DFT results

When Cu5Sn4 [I4/mmm, no. 139] is calculated with PET-MAD-S 1.6 (machine-learned potential) (remark: without LO-TO splitting), the top zone-centre optical mode is 190 cm^-1.
When C4H5AsO4S [P-1, no. 2] is calculated with rVV10 (remark: without LO-TO splitting), the top zone-centre optical mode is 3092 cm^-1.
When MnSO4 [Cmcm, no. 63] (biaxially strained by -1.2% in the (001) plane) is calculated with r²SCAN (remark: without LO-TO splitting), the top zone-centre optical mode is 1241 cm^-1.
We ran rVV10 on C2H5N7O4 [P21/c] (at 1 GPa) (remark: without LO-TO splitting) and found that its top zone-centre optical mode is 3301 cm^-1.
We ran MACE-MPA-0 (machine-learned potential) on MnCu2TeO6 [R3] (remark: without LO-TO splitting) and found that its top zone-centre optical mode is 550 cm^-1.
We ran PET-OMat-S+D3(BJ) (machine-learned potential) on NpI3 [P63/m, no. 176] (remark: not the ground state; without LO-TO splitting) and found that its top zone-centre optical mode is 120 cm^-1.
When Y8AsPS4 [Amm2, no. 38] is calculated with MACE-MPA-0 (machine-learned potential) (remark: without LO-TO splitting), the top zone-centre optical mode is 307 cm^-1.
We ran PBEsol on Nb4AlC2 [R-3m, no. 166] (remark: without LO-TO splitting) and found that its top zone-centre optical mode is 650 cm^-1.